{"formula": "Hf₀.₅Zr₀.₅O₂:Sr (6.25 cat%) in the monoclinic P21/c phase with compensating V_O on 3.12% of sites", "case": "epitaxially strained to the (001) plane of the polar phase at -2% biaxial strain, in its own lowest-energy orientation, single Hf₁₅Zr₁₅Sr₂O₆₂ SQS", "xc": "r²SCAN+rVV10", "mean Bader charge of Zr [e]": 2.67}
{"formula": "N-doped antipolar Pbca ZrO₂ (3.12% of anion sites) with charge-compensating vacancies on 1.56% of the O sites", "case": "pseudomorphic to the polar phase's (001) plane biaxially strained by 0%, adopting its own minimum-energy orientation, Zr₃₂O₆₁N₂ cell", "xc": "r²SCAN+rVV10", "mean Bader charge of Zr [e]": 2.67, "mean Bader charge of O [e]": -1.35, "mean Bader charge of N [e]": -1.68}